Simulation summary

| formula | symmetry | system | method | result |
|---|---|---|---|---|
| silver tetraiodomercurate (Ag2HgI4) | P-42m, No. 111 | Au at the Hg position, 1 in 4 | HSE06 | ΔE_sub 1.70 eV |
| Ga5AlP6 | P-4m2, No. 115 | Si at the Ga position (site 3 of 3), 1 in 20 | WC | computed largest spacing between adjacent energy levels near the Fermi level 1.151 eV; computed energy of the lowest unoccupied state relative to the highest occupied state 0.000 eV |
| ZrTiI4 | - | free-standing 2D crystal | PBEsol | EA 3.82 eV |
| In6GaP7 | P1, No. 1 | Se at the P position (site 2 of 4), 1 in 14 | MACE-MPA-0 (machine-learned potential) | ΔE_sub -0.30 eV |